Computed values

Crystal & Space group & Functional & Result \\
\hline
Tl$_{2}$Sb$_{2}$OF$_{10}$ & P2/c & r²SCAN & EFG V$_{zz}$ (O) 13.0 ×10²¹ V/m²; η$_{Q}$(O) 0.53; magnitude of the O quadrupole coupling constant 8.04 MHz; highest nuclear quadrupole resonance frequency of oxygen 2.30 MHz \\
Sr$_{2}$Pd$_{3}$AgZn$_{4}$ intermetallic & P$\bar{4}$m2 & r²SCAN & EFG V$_{zz}$ (Sr) -0.53 ×10²¹ V/m²; η$_{Q}$(Sr) 0.93; magnitude of the Sr quadrupole coupling constant 3.94 MHz; highest nuclear quadrupole resonance frequency of strontium 0.608 MHz; EFG V$_{zz}$ (Ag) 9.01 ×10²¹ V/m²; η$_{Q}$(Ag) 0.00 \\
Ca2MgIn6 & P-3m1 & r²SCAN & EFG V$_{zz}$ (Ca) 0.81 ×10²¹ V/m²; η$_{Q}$(Ca) 0.00; magnitude of the Ca quadrupole coupling constant 0.799 MHz; highest nuclear quadrupole resonance frequency of calcium 0.171 MHz; EFG V$_{zz}$ (Mg) -0.60 ×10²¹ V/m²; η$_{Q}$(Mg) 0.00 \\
nickel gallium silicide Ni$_{5}$GaSi & P4/mmm & r²SCAN & EFG V$_{zz}$ (Ga) -1.37 ×10²¹ V/m²; η$_{Q}$(Ga) 0.00; magnitude of the Ga quadrupole coupling constant 5.67 MHz; highest nuclear quadrupole resonance frequency of gallium 2.84 MHz; EFG V$_{zz}$ (Si) 0.53 ×10²¹ V/m²; η$_{Q}$(Si) 0.00 \\
Ba$_{5}$Sr$_{2}$Au$_{4}$ intermetallic & C2/m & r²SCAN & EFG V$_{zz}$ (Sr) 1.25 ×10²¹ V/m²; η$_{Q}$(Sr) 0.92; magnitude of the Sr quadrupole coupling constant 9.20 MHz; highest nuclear quadrupole resonance frequency of strontium 1.42 MHz \\
MgV$_{2}$Ir$_{3}$ intermetallic & P4/mmm & r²SCAN & EFG V$_{zz}$ (Mg) -0.10 ×10²¹ V/m²; η$_{Q}$(Mg) 0.00; magnitude of the Mg quadrupole coupling constant 0.501 MHz; highest nuclear quadrupole resonance frequency of magnesium 0.150 MHz; EFG V$_{zz}$ (V) 0.80 ×10²¹ V/m²; η$_{Q}$(V) 0.00 \\
Cs2PtI2Cl4 & I4/mmm & r2SCAN+rVV10 & EFG V$_{zz}$ (Cs) 3.87 ×10²¹ V/m²; η$_{Q}$(Cs) 0.00; magnitude of the Cs quadrupole coupling constant 0.321 MHz; highest nuclear quadrupole resonance frequency of cesium 0.069 MHz; EFG V$_{zz}$ (I) 116 ×10²¹ V/m²; η$_{Q}$(I) 0.00 \\
yttrium ruthenium rhodium boride YRuRhB$_{2}$ & I$\bar{4}$m2 & r²SCAN & EFG V$_{zz}$ (Y) -11.9 ×10²¹ V/m²; η$_{Q}$(Y) 0.00; EFG V$_{zz}$ (Ru) 11.7 ×10²¹ V/m²; η$_{Q}$(Ru) 0.00; magnitude of the Ru quadrupole coupling constant 130 MHz; highest nuclear quadrupole resonance frequency of ruthenium 38.9 MHz \\
CsAgAl2Br8 & P-3 & r2SCAN+rVV10 & EFG V$_{zz}$ (Cs) 0.83 ×10²¹ V/m²; η$_{Q}$(Cs) 0.00; magnitude of the Cs quadrupole coupling constant 0.069 MHz; highest nuclear quadrupole resonance frequency of cesium 0.015 MHz; EFG V$_{zz}$ (Ag) -0.63 ×10²¹ V/m²; η$_{Q}$(Ag) 0.00 \\
Ba$_{2}$Sr$_{5}$CaRh intermetallic & I4mm & r²SCAN & EFG V$_{zz}$ (Ba) -1.19 ×10²¹ V/m²; η$_{Q}$(Ba) 0.50; magnitude of the Ba quadrupole coupling constant 6.80 MHz; highest nuclear quadrupole resonance frequency of barium 3.54 MHz; EFG V$_{zz}$ (Ca) -1.77 ×10²¹ V/m²; η$_{Q}$(Ca) 0.00 \\
ordered MgIn$_{0.5}$Al$_{0.5}$ & P4/mmm & r²SCAN & EFG V$_{zz}$ (Mg) 0.08 ×10²¹ V/m²; η$_{Q}$(Mg) 0.00; magnitude of the Mg quadrupole coupling constant 0.381 MHz; highest nuclear quadrupole resonance frequency of magnesium 0.114 MHz; EFG V$_{zz}$ (In) -2.93 ×10²¹ V/m²; η$_{Q}$(In) 0.00 \\
CaLa2YBi4 & P2/m & r2SCAN+rVV10 & EFG V$_{zz}$ (Ca) 0.06 ×10²¹ V/m²; η$_{Q}$(Ca) 0.63; magnitude of the Ca quadrupole coupling constant 0.058 MHz; highest nuclear quadrupole resonance frequency of calcium 0.012 MHz; EFG V$_{zz}$ (Y) -0.41 ×10²¹ V/m²; η$_{Q}$(Y) 0.22 \\
PtCe$_{2}$P$_{2}$O & C2/m & r²SCAN & EFG V$_{zz}$ (O) 0.46 ×10²¹ V/m²; η$_{Q}$(O) 0.88; magnitude of the O quadrupole coupling constant 0.288 MHz; highest nuclear quadrupole resonance frequency of oxygen 0.078 MHz \\
K3CaPu2O9 & Cm & r2SCAN+U & EFG V$_{zz}$ (Ca) -0.37 ×10²¹ V/m²; η$_{Q}$(Ca) 0.38; magnitude of the Ca quadrupole coupling constant 0.361 MHz; highest nuclear quadrupole resonance frequency of calcium 0.076 MHz \\
PtZnIn intermetallic & P$\bar{6}$2m & r²SCAN & EFG V$_{zz}$ (Zn) -3.20 ×10²¹ V/m²; η$_{Q}$(Zn) 0.19; magnitude of the Zn quadrupole coupling constant 9.44 MHz; highest nuclear quadrupole resonance frequency of zinc 2.81 MHz; EFG V$_{zz}$ (In) 1.23 ×10²¹ V/m²; η$_{Q}$(In) 0.89 \\
ZrRh4Si2 & Pnma & r²SCAN & EFG V$_{zz}$ (Zr) 3.85 ×10²¹ V/m²; η$_{Q}$(Zr) 0.58; magnitude of the Zr quadrupole coupling constant 16.4 MHz; highest nuclear quadrupole resonance frequency of zirconium 4.65 MHz \\
YZrIrO6 & P-31c & r²SCAN & EFG V$_{zz}$ (O) 9.12 ×10²¹ V/m²; η$_{Q}$(O) 0.34; magnitude of the O quadrupole coupling constant 5.65 MHz; highest nuclear quadrupole resonance frequency of oxygen 1.66 MHz \\
Zr$_{2}$Sb$_{2}$S$_{7}$ & Imm2 & r2SCAN+rVV10 & EFG V$_{zz}$ (Sb) -21.7 ×10²¹ V/m²; η$_{Q}$(Sb) 0.48; magnitude of the Sb quadrupole coupling constant 285 MHz; highest nuclear quadrupole resonance frequency of antimony 82.2 MHz \\
alpha-PbCl2-type MnF$_{2}$ & - & r2SCAN+U & EFG V$_{zz}$ (Mn) -1.05 ×10²¹ V/m²; η$_{Q}$(Mn) 0.57; magnitude of the Mn quadrupole coupling constant 8.35 MHz; highest nuclear quadrupole resonance frequency of manganese 2.37 MHz \\
Tutton salt K$_{2}$Zn(SeO$_{4}$)$_{2}$·6H$_{2}$O & - & r²SCAN & EFG V$_{zz}$ (K) 0.65 ×10²¹ V/m²; η$_{Q}$(K) 0.85; magnitude of the K quadrupole coupling constant 0.955 MHz; highest nuclear quadrupole resonance frequency of potassium 0.532 MHz; EFG V$_{zz}$ (Zn) -4.17 ×10²¹ V/m²; η$_{Q}$(Zn) 0.05 \\
Ca2PbF8 & C2/m & r²SCAN & EFG V$_{zz}$ (Ca) -1.95 ×10²¹ V/m²; η$_{Q}$(Ca) 0.61; magnitude of the Ca quadrupole coupling constant 1.92 MHz; highest nuclear quadrupole resonance frequency of calcium 0.396 MHz; EFG V$_{zz}$ (Pb) -16.5 ×10²¹ V/m²; η$_{Q}$(Pb) 0.12 \\
TiP$_{2}$S$_{8}$ & P$\bar{4}$n2 & r2SCAN+rVV10 & EFG V$_{zz}$ (Ti) -3.14 ×10²¹ V/m²; η$_{Q}$(Ti) 0.24; magnitude of the Ti quadrupole coupling constant 18.7 MHz; highest nuclear quadrupole resonance frequency of titanium 3.99 MHz; EFG V$_{zz}$ (P) -4.08 ×10²¹ V/m²; η$_{Q}$(P) 0.63 \\
HfMnAu$_{4}$ intermetallic & P4/mmm & r²SCAN & EFG V$_{zz}$ (Hf) -7.47 ×10²¹ V/m²; η$_{Q}$(Hf) 0.00; magnitude of the Hf quadrupole coupling constant 608 MHz; highest nuclear quadrupole resonance frequency of hafnium 130 MHz; EFG V$_{zz}$ (Mn) -0.63 ×10²¹ V/m²; η$_{Q}$(Mn) 0.00 \\
lanthanum ruthenium antimonide LaRu$_{4}$Sb$_{12}$ & Im$\bar{3}$ & r²SCAN & EFG V$_{zz}$ (La) 0.00 ×10²¹ V/m²; EFG V$_{zz}$ (Ru) 5.22 ×10²¹ V/m²; η$_{Q}$(Ru) 0.00; magnitude of the Ru quadrupole coupling constant 58.1 MHz; highest nuclear quadrupole resonance frequency of ruthenium 17.4 MHz; EFG V$_{zz}$ (Sb) -19.3 ×10²¹ V/m² \\